{"compound": "palladium silicide", "space_group": "Pnma", "system": "Au substitutional on Pd (Au_Pd) (4-fold site), 1 out of 16", "method": "SevenNet-l3i5 (machine-learned potential)", "energy of substitution [eV]": 1.26}
{"compound": "Mg4AlSb", "space_group": "R-3m", "system": "Li substitutional on Mg (Li_Mg) (10-fold site), 1 out of 16", "method": "PET-OMat-S (machine-learned potential)", "energy of substitution [eV]": -0.16}
{"compound": "aluminum carbide", "space_group": "C2/m", "system": "Ge substitutional on Al (Ge_Al) (site 1 of 2), +1.2% biaxial strain in the (11-20) plane, 1/16 doping", "method": "AM05", "remark": "doubtful: it includes the strain energy of another functional's geometry", "energy of substitution [eV]": 2.07}
{"compound": "gallium nitride", "space_group": "Cmc2_1", "system": "C substitutional on N (C_N), +1.5% biaxial strain in the (11-20) plane, 1/16 doping", "method": "MACE-MPA-0 (machine-learned potential)", "energy of substitution [eV]": 2.58}
{"compound": "HfNbCN", "space_group": "R3m", "system": "Mo substitutional on Nb (Mo_Nb), 1 out of 7", "method": "SevenNet-l3i5 (machine-learned potential)", "energy of substitution [eV]": 1.58}
{"compound": "Al4Te2SeS", "system": "P substitutional on S (P_S) in a sheet, 1 out of 4", "method": "SevenNet-0 (machine-learned potential)", "energy of substitution [eV]": 0.92}
{"compound": "GaSn", "space_group": "I-4m2", "system": "Bi substituting for Sn, 1 in 16", "method": "DFT (PBE)", "energy of substitution [eV]": 0.00}
{"compound": "TiMoAl6", "space_group": "P4/mmm", "system": "Zr substitutional on Ti (Zr_Ti), -1.2% biaxial strain in the (001) plane, 1/4 doping", "method": "DFT (PBE)", "remark": "doubtful: it includes the strain energy of another functional's geometry", "energy of substitution [eV]": 0.10}